First-principles data

[r2SCAN] Zn substituting for Ni at the Σ9 (221)[1-10] symmetric tilt grain boundary in CsCl-type NiAl, 1.35 solute atoms per nm² (remark: not checked against measurements; a lower structure may exist): segregation energy relative to the equivalent site in bulk NiAl (negative if bound), most stable site = -0.81 eV